Calculated properties

DFT-PBEsol gives CoSn2 (I4/mcm) a phonon-limited basal-plane resistivity at 300 K of 10.77 μΩ cm, a phonon-limited electrical resistivity ρc at 300 K of 23.39 μΩ cm, an electron-phonon coupling constant λ of 0.243 and a mean free path le of conduction electrons at 300 K of 11.63 nm.
DFT-r2SCAN gives AsAuC2Mo4 (P-6m2) (on the lattice of Ta4AuC2As) (remark: doubtful) a phonon-limited basal-plane resistivity at 300 K of 110.4 μΩ cm, a phonon-limited electrical resistivity ρc at 300 K of 193.7 μΩ cm, an electron-phonon coupling constant λ of 1.376 and a mean free path le of conduction electrons at 300 K of 1.133 nm.
DFT-r2SCAN predicts that BaPdSb (P-6m2) (remark: doubtful: two programs disagree under PBEsol) has a phonon-limited basal-plane resistivity at 300 K of 20.41 μΩ cm, a phonon-limited electrical resistivity ρc at 300 K of 281.5 μΩ cm and an electron-phonon coupling constant λ of 0.449.
DFT-r2SCAN gives LaCuSb (P63/mmc) (remark: doubtful) a phonon-limited basal-plane resistivity at 300 K of 118.5 μΩ cm, a phonon-limited electrical resistivity ρc at 300 K of 212.6 μΩ cm, an electron-phonon coupling constant λ of 1.113 and a mean free path le of conduction electrons at 300 K of 1.426 nm.
DFT-r2SCAN gives B2Ti2W (P4/mbm) a phonon-limited basal-plane resistivity at 300 K of 17.25 μΩ cm, a phonon-limited electrical resistivity ρc at 300 K of 7.694 μΩ cm, an electron-phonon coupling constant λ of 0.342 and a mean free path le of conduction electrons at 300 K of 8.769 nm.
DFT-PBEsol predicts that Pt3Rh (P4/mmm) has a phonon-limited basal-plane resistivity at 300 K of 9.297 μΩ cm, a phonon-limited electrical resistivity ρc at 300 K of 10.49 μΩ cm, an electron-phonon coupling constant λ of 0.512 and a mean free path le of conduction electrons at 300 K of 4.605 nm.
DFT-r2SCAN predicts that LuSi2SrZn2 (P-3m1) (on the lattice of SrLaZn2Si2) has a phonon-limited basal-plane resistivity at 300 K of 47.59 μΩ cm, a phonon-limited electrical resistivity ρc at 300 K of 430.9 μΩ cm, an electron-phonon coupling constant λ of 0.474 and a mean free path le of conduction electrons at 300 K of 3.819 nm.
DFT-r2SCAN predicts that Li3O (P-31m) (remark: doubtful) has a phonon-limited basal-plane resistivity at 300 K of 33.74 μΩ cm, a phonon-limited electrical resistivity ρc at 300 K of 71.51 μΩ cm, an electron-phonon coupling constant λ of 0.137 and a mean free path le of conduction electrons at 300 K of 17.94 nm.
DFT-PBEsol gives AlRu2Sc3 (P4/mmm) (on the lattice of MgSc3Ru2) a phonon-limited basal-plane resistivity at 300 K of 10.45 μΩ cm, a phonon-limited electrical resistivity ρc at 300 K of 13.77 μΩ cm, an electron-phonon coupling constant λ of 0.279 and a mean free path le of conduction electrons at 300 K of 11.37 nm.
DFT-PBEsol gives C3Mo2Ta (P-6m2) a phonon-limited basal-plane resistivity at 300 K of 19.17 μΩ cm, a phonon-limited electrical resistivity ρc at 300 K of 50.93 μΩ cm, an electron-phonon coupling constant λ of 0.450 and a mean free path le of conduction electrons at 300 K of 8.252 nm.
DFT-r2SCAN predicts that Mg6Rh2Pd (P-3m1) has a phonon-limited basal-plane resistivity at 300 K of 6.130 μΩ cm, a phonon-limited electrical resistivity ρc at 300 K of 8.950 μΩ cm, an electron-phonon coupling constant λ of 0.143 and a mean free path le of conduction electrons at 300 K of 27.17 nm.
DFT-r2SCAN gives C2Nb3VZn2 (P3m1) (remark: doubtful) a phonon-limited basal-plane resistivity at 300 K of 76.23 μΩ cm, a phonon-limited electrical resistivity ρc at 300 K of 90.78 μΩ cm, an electron-phonon coupling constant λ of 0.347 and a mean free path le of conduction electrons at 300 K of 5.246 nm.